r2SCAN meta-GGA run on monoclinic CuFeLiS4Sn (Pc, No. 7) finished: density = 3.76 g/cm³, energy above competing phases = 31 meV/atom, cohesive energy = 3.85 eV/atom